Simulation summary

formula, space group, theory, remark, maximum magnetic moment on an individual atom [μ_B], saturation magnetization [T], absolute DOS spin polarization at EF [%], energy advantage of parallel spin alignment over the best alternative arrangement [meV per magnetic atom]
La4Ge4Br, I-4m2, r2SCAN+rVV10, the magnetic order is undecided, 0.20, 0.06, 13, 0.0
PtMn3H, "P-4m2, tetragonal", r²SCAN, -, 3.42, 0.00, 0.0, -250